Calculated properties

## HfTiO4 (space group Cmmm), (010) surface
r2SCAN meta-GGA results
specific surface energy: 1.13 J m-2

## SbPS$_{4}$(001) (space group P$\bar{1}$)
the study of adsorption in HSE06+D4 (starting from r2SCAN+rVV10's structures) results
HSE06-D4 adsorption energy of CO: -0.14 eV

## Ca$_{4}$Al$_{6}$O$_{13}$ (space group I$\bar{4}$3m)
r2SCAN+rVV10 results
modulus of rigidity (G): 34 GPa
Young modulus: 93 GPa

## Pu$_{2}$Al$_{3}$Ge (space group R$\bar{3}$m)
r2SCAN meta-GGA results
ρ: 8.99 g/cm3
formation energy ΔE$_{cp}$ relative to the most competing phases: -8 meV/atom
E$_{coh}$ per atom: 4.04 eV per atom
Fermi-level density of states: 0.77 per eV per atom